First-principles data

formula; space group; case; method; atomic volume [Å³ per atom]
Ca1 Ni1 Si2; P63/mmc; +1% [0001] uniaxial strain; DFT-HSE06; 17.5
Ba1 La1 N1; P4/nmm; -; optB88-vdW; 30.7